Simulation summary

When Ac<sub>3</sub>Fe<sub>2</sub>O<sub>9</sub> in P-3m1 is calculated with r2SCAN+U, the net spin moment is 0.50 Bohr magnetons per atom.